Simulation summary

Compound, Symmetry, System, Functional, Remark, Result
tetragonal tristrontium aluminate (Sr3Al2O6), "I4/mmm, no. 139", -, PBEsol, -, elastic stiffness c13 63.07 GPa; elastic stiffness c33 237.7 GPa; elastic stiffness c44 71.15 GPa; Poisson's ratio (Voigt–Reuss–Hill average) 0.262; longitudinal sound velocity vl (polycrystalline) 6.878 km s⁻¹; transverse wave speed cT in a polycrystalline solid 3.904 km s⁻¹
tetragonal In4AsPSb2, "I-4, no. 82", -1% uniaxial strain along [001], LDA, -, average volume per atom 30 Å³/atom
tetragonal ScZr2MgN, "P4/mmm, no. 123", +0.8% biaxial strain in the (001) plane, HISS, -, calculated band gap 0.0 eV
monoclinic Sn2Ge2Se3Te, "Pm, no. 6", -, rVV10, without LO-TO splitting, maximum zone-center phonon frequency (no LO-TO splitting) 192 cm-1